Calculated properties

Task: estimate the B3LYP-D4/C-PCM result for the intermediate in the aqueous HF/H$_{3}$O⁺ etching of GaN, modelled as Ga-N bond cleavage in the Ga(OH)F(H$_{2}$O)-NHGa(OH)$_{2}$(H$_{2}$O) cluster (3 further explicit waters, etchant at 1 mol/L, its parts already together, a path on which the metal first binds the new group; at this point: with the bond whole and a new group other than water on the metal).
Answer: Ga-N distance (bond to the leaving group) 1.964 Å

Task: estimate the ωB97X-D3(BJ) result for the reactant complex of the gas-phase protolysis CuI + HN(CH3)2 → Cu(N(CH3)2) + HI (singlet).
Answer: H-I distance (bond that the reaction forms) 4.74 Å and H-I Mayer bond order (bond that the reaction forms) 0.00

Q: What does PBE0-D3(BJ) on r2SCAN+rVV10 geometries give for the reaction Al-N + H2 → Al-H + H-N of one molecule with one Al-N bond in vitreous Al$_{3}$O$_{3}$N (one site selected for low TS energy, d(Al–N) = 1.92 Å, attacked Al with 1 O and 3 N neighbors, leaving N with 4 Al, ∠Al–N–Al = 101°, 106°, 133° from the attacked bond) (remark: the same calculation in r2SCAN+rVV10 missed its lab check on reaction energies; a learned potential made the glass; other bonds change too; the search is unsure in glasses with a metal)?
A: The reaction energy (from the free gas and the empty glass, negative if favourable) is 0.30 eV.

Q: What does r2SCAN+rVV10 give for tetragonal (P42/nmc) Hf0.5Zr0.5O2 with Pr on 6.25% of the cation sites and compensating vacancies on 1.56% of the O sites (stress-free, one quasi-random Hf15Zr15Pr2O63 cell) (remark: the tetragonal cell is distorted, and is tetragonal only on average)?
A: The mean Bader charge of Pr is 2.23 e, the mean Bader charge of Hf is 2.73 e, the mean Bader charge of Zr is 2.69 e and the mean Bader charge of O is -1.36 e.

Task: estimate the r²SCAN result for an In atom (with a share of the trapped electrons; neighbours O at 2.07, 2.12 and 2.17 Å; nearest metal In at 2.77 Å; 1.47 Å from the defect) at an O vacancy with one H 2.6 Å away (charge -1; as H on metal; the missing O was bonded to 3 In; the metals nearest to the vacant site are In at 1.5 Å, In at 2.0 Å, In at 2.3 Å, Ga at 3.1 Å and Zn at 3.2 Å) in amorphous 2:3:1 indium-gallium-zinc oxide (remark: such values missed their lab check, which had only other elements; a learned potential made the glass; metals trap two of the electrons, and in HSE06 such forms are almost never as stable as charge +1).
Answer: quadrupole coupling C_Q of ¹¹⁵In -216 MHz and field-gradient asymmetry η 0.29

Q: What does PBEsol on r2SCAN geometries give for vacancy-assisted magnesium migration in Pd$_{2}$Si (palladium silicide) (space group P-62m, no. 189) (substituting for Pd, as a complex with a vacant Pd site) (remark: the same calculation in r2SCAN missed its lab check; the whole cell distorts, so it may depend on the cell's size)?
A: The activation energy of diffusion at a fixed vacancy concentration is 1.45 eV.

Q: What does rev-vdW-DF2 give for an ordered monolayer of the thiol C11H22S (R-SH → RS* + ½ H2, R = undec-10-enyl) on bare Ni(111) (5.5 molecules per nm², 2 per cell) (remark: this kind of calculation missed its lab check; such changes were mostly too negative)?
A: The change in work function on coating is -1.46 eV.

Task: estimate the PBE0-D4//rev-vdW-DF2 result for solid Li4Rb4(OtBu)8 (P21 molecular crystal, primitive cell of 2 formula units) (remark: the same calculation in rev-vdW-DF2 missed its lab check on differences between like compounds).
Answer: static sublimation energy (no vibrations) 142.6 kJ/mol, sublimation enthalpy at 298 K (estimated as the static energy minus 2RT) 137.6 kJ/mol and D4 dispersion part of the static sublimation energy 170.1 kJ/mol